Compound, Space group, System, Functional, Remark, Result
Te diffusion in bulk Rh, -, -, DFT-PBEsol, the same calculation in r2SCAN missed its lab check, activation energy including any defect formation 3.51 eV
reaction Ta((CH3)3CN)(N(CH3)2)3* → Ta(CH3C(CH2)(CH3)N)(N(CH3)2)3* + H* on N-terminated ε-TaN(10-11), -, -, harmonic transition-state theory on r2SCAN+rVV10//rev-vdW-DF2, the same calculation in rev-vdW-DF2 missed its lab check on barriers, "log10 of the forward rate constant in s⁻¹ (200 °C) 10.7; log10 of the forward rate constant in s⁻¹ (300 °C) 11.0; log10 of the forward rate constant in s⁻¹ (400 °C) 11.2; log10 of the backward rate constant in s⁻¹ (300 °C, per site at unit coverages) 2.9; log10 of the reaction probability per collision from the gas (300 °C) 0.0"
amorphous In-Zn oxide (In:Zn = 1:5), -, "Zn atom (with a share of the trapped electrons; neighbours O at 2.00, 2.04 and 2.09 Å; nearest metal Zn at 2.60 Å; 4.53 Å from the defect) at interstitial H (charge -1; as a hydroxyl; nearest metals Zn at 2.5 Å, Zn at 2.5 Å, Zn at 2.5 Å, Zn at 2.6 Å and Zn at 3.1 Å)", LAK on r2SCAN geometries, "such values missed their lab check; a learned potential made the glass; it may ionize in a larger cell; metals trap two of the electrons, and in HSE06 such forms are almost never as stable as charge +1", quadrupole coupling C_Q of ⁶⁷Zn -12.4 MHz; field-gradient asymmetry η 0.39
ligand redistribution SiCl(CH2CH3)2(CH3)(g) + Zn(C2H5)2(g) → SiCl(CH2CH3)3(g) + Zn(C2H5)(CH3)(g), -, -, CCSD(T)//ωB97X-D3(BJ), not checked against measurements, reaction enthalpy at 298 K -9.5 kJ/mol
F on O's site in amorphous In-Zn oxide (In:Zn = 2:1), -, "at an O site originally bonded to In at 2.07 Å, In at 2.15 Å, In at 2.23 Å, In at 2.52 Å", hybrid DFT (HSE06), a learned potential made the glass; not checked against measurements; one site in one model, "Fermi level, counted upwards from the conduction band minimum, at which the ion takes two electrons and parts into a neutral O vacancy and a distant ion (charge +1) 0.60 eV"
oxygen vacancy near the interface between Al2O3 and As-terminated In0.5Ga0.5As(001), -, "3.6 Å into the amorphous Al2O3 from interface 2, the lower As-terminated (001) face of In0.5Ga0.5As against Al2O3, at a site bonded to 3 Al, Fermi level at the VBM of In0.5Ga0.5As, against O2 molecules", hybrid DFT (HSE06), one site in one model; includes a wider rearrangement of the stack; not checked against measurements, formation energy (charge +1) 6.24 eV
"bare tetragonal SrTiO3(001), SrO-ended", -, "ordered monolayer of the carboxylic acid C9H18O2 (R-COOH → RCOO* + H*, R = octyl, H* on a surface anion)", BEEF-vdW on rev-vdW-DF2 geometries, "not checked against measurements; a small difference, which magnifies errors", "reaction energy per added molecule (on going from 3.30 to 4.95 per nm², negative if favourable) -1.6 eV"
inward transport of hydrogen atoms at the (100)-oriented molybdenum surface, -, "most weakly bound H of a 15.1 atoms/nm² adlayer (12 per cell), others left on the surface, from its most stable surface site to the most stable site up to 2.15 Å deep, no tunneling", BEEF-vdW + harmonic transition-state theory on rescaled rev-vdW-DF2 geometries and vibrations, not checked against measurements, log10 of the rate constant in s⁻¹ (200 °C) 0.6; log10 of the rate constant in s⁻¹ (300 °C) 2.8; log10 of the rate constant in s⁻¹ (400 °C) 4.3
amorphous In-Ga oxide (In:Ga = 1:1), -, "In atom (bonded to 7 O; to 6 O without the defect; 3.84 Å from the defect) at an O vacancy (charge +2; the missing O was bonded to 3 In and 1 Ga; nearest metals In at 2.0 Å, In at 2.1 Å, Ga at 2.3 Å, In at 2.5 Å and Ga at 3.3 Å)", LAK on r2SCAN geometries, "such values missed their lab check, which had only other elements; a learned potential made the glass", quadrupole coupling C_Q of ¹¹⁵In -188 MHz
amorphous In-Ga-Zn oxide (In:Ga:Zn = 3:1:1), -, "Ga atom (with a share of the trapped electrons; neighbours O at 1.88, 1.90 and 1.96 Å; nearest metal In at 2.71 Å; 1.75 Å from the defect) at an O vacancy with one H 2.7 Å away (charge -1; as H on metal; the missing O was bonded to 2 In and 1 Ga; the metals nearest to the vacant site are In at 1.5 Å, Ga at 1.7 Å, In at 2.9 Å, Zn at 3.2 Å and In at 3.3 Å)", DFT (r2SCAN), "a learned potential made the glass; metals trap two of the electrons, and in HSE06 such forms are almost never as stable as charge +1; includes a lasting rearrangement of the glass", gain of s electrons in the atom's sphere (relative to the same atom without the defect) 0.07
amorphous InGaZnO4 (a-InGaZnO4), -, "Zn atom (with a share of the trapped electrons; neighbours O at 1.98, 2.01 and 2.10 Å; nearest metal Ga at 2.50 Å; 1.64 Å from the defect) at an O vacancy with one H 2.2 Å away (charge -1; as H on metal; the missing O was bonded to 1 Ga and 2 Zn; the metals nearest to the vacant site are Zn at 1.6 Å, Ga at 1.7 Å, Zn at 1.7 Å, Zn at 2.7 Å and Zn at 3.3 Å)", LAK on r2SCAN geometries, "such values missed their lab check; a learned potential made the glass; it may ionize in a larger cell; metals trap two of the electrons, and in HSE06 such forms are almost never as stable as charge +1", quadrupole coupling C_Q of ⁶⁷Zn 11.0 MHz; field-gradient asymmetry η 0.60
pristine (-111) facet of m-HfO2, -, "C atom (in C3H9Si; bonded to 3 H and Si; one of 3 alike) of reacted SiMe3(NHSiMe3) (split into C3H9Si (on O) and C3H10NSi (on Hf)), θ = 0.76 nm⁻²", PBEsol ΔSCF on r2SCAN+rVV10 geometries, not checked against measurements; other products may be lower, core-level C 1s binding-energy shift (relative to C bonded to 3 H and Si in gaseous SiMe3(NHSiMe3)) -0.11 eV
amorphous In2O3 (a-In2O3), -, "O atom (bonded to 4 In at 2.10 to 2.30 Å) (the higher in coupling of 2 such), defect-free, melt-quenched sample 5", LAK on r2SCAN geometries, such values missed their lab check; a learned potential made the glass, quadrupole coupling C_Q of ¹⁷O -1.49 MHz
Ga vacancy near the interface between HfO2 and GaAs(110), -, "interface 2 (lower GaAs (110) vs HfO2), 7.1 Å into GaAs, site with 4 As bonds", hybrid DFT (HSE06), one site in one model; the defect moves or rebonds away from this site; this method missed its lab check; includes rebonding, mass-weighted displacement ΔQ between the charge states (+1/-2) 21.0 amu^½ Å
CuInP2S6-type monolayer of AgGaP2Se6, -, initialized with a polar distortion and relaxed, r2SCAN+rVV10, not checked against measurements; it has no polar well, shortest Ag-Se distance (Ag with 6 neighbors) 2.85 Å; longest Ag-Se distance (Ag with 6 neighbors) 2.86 Å; Ga-Se distance (Ga with 6 neighbors) 2.62 Å
B_i (intralayer) in free-standing monolayer 1T-SnS2, -, -, r2SCAN+rVV10, depends on the cell's size; a carrier spreads over the cell; not checked against measurements, formation energy when neutral (from α-B) 1.13 eV
"ZrB2/o-HfO2/ZrB2 stack in short circuit ((001)-oriented Pca2_1 film, Zr-terminated (0001) electrodes)", -, "8 cation monolayers, single-domain state, abrupt contacts to AlB2-type ZrB2 strained onto the film, P defined relative to centrosymmetric cubic fluorite", r2SCAN+rVV10, not checked against measurements, lower principal strain of the electrode to fit the film (positive if tensile) -5.0 %; higher principal strain of the electrode to fit the film (positive if tensile) -4.8 %
SiI2 adsorbate on the silicon-terminated (10-12) face of TaSi2 already covered by 15.7 additional silicon atoms per square nanometer, -, simulation cell of 1.53 nm² in the surface plane, optB88-vdW//rev-vdW-DF2, the same calculation in rev-vdW-DF2 missed its lab check on clean surfaces; the surface itself rearranges; the layer rearranges into a lower form than its reference; the layer is metastable, adsorption energy (negative if bound) -2.41 eV
N2 O1 Si2, Cmc2_1, "C on the N site adjacent to a N-on-O antisite (CN–NO), charge-state-specific ground-state geometry", hybrid DFT (HSE06), the supercell may bias an open shell's anisotropy; not checked against measurements, "change in formation energy at a hydrostatic volume change of -1.5% (charge +1, Fermi level at the valence band top) -47 meV; change in formation energy at a hydrostatic volume change of +1.5% (charge +1, Fermi level at the valence band top) 34 meV; change in formation energy at -2% biaxial strain in the (001) plane (charge +1, Fermi level at the valence band top) -327 meV; change in formation energy at +2% biaxial strain in the (001) plane (charge +1, Fermi level at the valence band top) 182 meV; change in formation energy at -1% strain under uniaxial stress along [100] (charge +1, Fermi level at the valence band top) -136 meV; change in formation energy at +1% strain under uniaxial stress along [100] (charge +1, Fermi level at the valence band top) 126 meV"
wurtzite AlN, P63mc, "Si on N's site, charge +1, 2 unpaired electrons, no free-carrier scattering, 1e20 defects/cm³, averaged over directions", PBEsol (partly with r2SCAN force constants) + T-matrix and Boltzmann transport, "the same calculation in r2SCAN missed its lab check on dopants that give free carriers; the defect's scattering is probably a little low; leaves out scattering by the defect's spin or reorientation; from a small supercell, whose images affect the defect strongly; sensitive to a small gap between the defect's levels", lattice thermal conductivity at 200 K 82.4 W/(m K); lattice thermal conductivity at 400 K 61.3 W/(m K); lattice thermal conductivity at 600 K 48.6 W/(m K)
bare Pt(111), -, "O atom (in CO; bonded to C; one of 2 alike) of the adsorbed product of the step W(CO)5* → W(CO)4* + CO* (earlier: W(CO)6 dissociates at its bond to CO), coverage 0.94 per nm²", r2SCAN ΔSCF on r2SCAN+rVV10 geometries, "its lab check passed, but had no case like this; the program warned about the relaxation's electronic state; the product may have lower forms", "core-level O 1s binding energy (from the Fermi level, calibrated to one measured line) 530.35 eV"
SiO2 on Si0.75Ge0.25(110) strained to Si, -, "Si atom (bonded to 1 F at 1.59 Å, 2 O at 1.60 to 1.62 Å and 1 Si at 2.32 Å; bonded to the added F; 1.3 Å into the amorphous SiO2 from the interface) at a Si dangling bond (backed by two O and one Si) with added F (charge 0; 1.7 Å into the amorphous SiO2 from the interface) in a stack", r2SCAN ΔSCF on HSE06 geometries, atoms' shifts narrowly missed their lab check; one small model of the interface; the frozen core made Si's shifts 12% too large in test molecules; includes this model's interface dipole, core-level Si 2p binding-energy shift (relative to the mean line inside the Si0.75Ge0.25 without the defect) 2.81 eV
amorphous In-Ga oxide (In:Ga = 3:1), -, "O atom (bonded to 1 In and 2 Ga; 2.93 Å from the defect) at interstitial H (charge +1; as a hydroxyl; nearest metals Ga at 2.5 Å, In at 2.5 Å, Ga at 2.7 Å, In at 2.7 Å and Ga at 3.0 Å)", HSE06 on r2SCAN geometries, such values missed their lab check; a learned potential made the glass; includes a lasting rearrangement of the glass, quadrupole coupling C_Q of ¹⁷O 4.34 MHz
h-BN-like bulk Al0.67Sc0.33N (layers kept flat) with 2.08% cation-site Si and 2.08% anion-site C substitution, -, "zero external stress, random alloy modelled by one Al31Sc16SiCN47 SQS", r2SCAN+rVV10, -, volume per cation site 21.81 Å³; c/a ratio 1.257